Simulation summary

Within r2SCAN ΔSCF on r2SCAN+rVV10 geometries, a Cl atom (bonded to W, and to Mo of the surface; one of 2 alike) of intact adsorbed WCl5 on bare Mo(110) (coverage 0.89 per nm²) (remark: not checked against measurements; at best metastable, as a reacted form is lower) is found to have a ΔBE(Cl 2p3/2) vs. Cl bonded to H in HCl(g) (adsorbate-free surface work function Φ added) of -4.01 eV, a Cl 2p3/2 BE shift, initial-state part (adsorbate-free surface WF added, reference: Cl bonded to H in gas-phase HCl) of 0.28 eV and a Cl 2p3/2 BE shift due to final-state effects, referenced to Cl bound to H in HCl vapor (WF of the adsorbate-free surface added to the BE) of -4.29 eV.